DFT results

At the DFT (LDA) level, the (010) surface of VTiSi2 (space group Cmmm) (6.3 Å film) shows a density of states N(E) averaged over approximately EF ± 0.2 eV of 0.812 states/eV per atom, a DOS spin polarization near EF of -8.86 % and a maximum site-projected spin moment of 0.811 Bohr magnetons.

According to PW91, the (100) surface of AgAl5 (space group C2/m) (7.1 Å film) (remark: doubtful) has a density of states N(E) averaged over approximately EF ± 0.2 eV of 0.497 states/eV per atom.

At the DFT-PBEsol level, the (010) surface of WMoO4 (space group Cmmm) (3.5 Å film) shows a density of states N(E) averaged over approximately EF ± 0.2 eV of 0.670 states/eV per atom.

At the DFT-PBE level, the (10-10) facet of hexagonal TiCrP (space group P-62m, No. 189) (5.5 Å film) (remark: doubtful) shows a density of states N(E) averaged over approximately EF ± 0.2 eV of 0.964 states/eV per atom.

According to DFT-PBEsol, the (0 0 1) facet of orthorhombic Zr2TiC3 (space group Immm, No. 71) (19.5 Å film) has a density of states N(E) averaged over approximately EF ± 0.2 eV of 0.264 states/eV per atom.

According to DFT-PBEsol, the (010) surface of Cu3Al (space group P21/m) (8.1 Å film) (remark: doubtful) has a density of states N(E) averaged over approximately EF ± 0.2 eV of 0.322 states/eV per atom.

According to DFT (LDA), Pd2GeSi (space group P21/m) has a density of states N(E) averaged over approximately EF ± 0.2 eV of 0.284 states/eV per atom.

According to DFT (LDA), the (11-20) surface of AlB2-type NbB2 (space group P6/mmm) (6.2 Å film) (remark: doubtful) has a density of states N(E) averaged over approximately EF ± 0.2 eV of 0.218 states/eV per atom.

At the DFT-PBE level, the (001) surface of Ni2AuSn (space group Cmcm) (4.3 Å film) shows a density of states N(E) averaged over approximately EF ± 0.2 eV of 0.745 states/eV per atom.

According to PBE+D3(BJ), fcc cesium has a density of states N(E) averaged over approximately EF ± 0.2 eV of 1.234 states/eV per atom and an average vF of 5.477 10⁵ m/s.

At the DFT-PBE level, a (001) thin film of iridium (Ir) (about 10 Å thick) shows a density of states N(E) averaged over approximately EF ± 0.2 eV of 1.010 states/eV per atom.

At the DFT-PBE level, the (1 0 0) facet of rutile vanadium dioxide (space group P4_2/mnm, No. 136) (11.3 Å film) shows a density of states N(E) averaged over approximately EF ± 0.2 eV of 0.423 states/eV per atom, a DOS spin polarization near EF of 97.02 % and a maximum site-projected spin moment of 1.258 Bohr magnetons.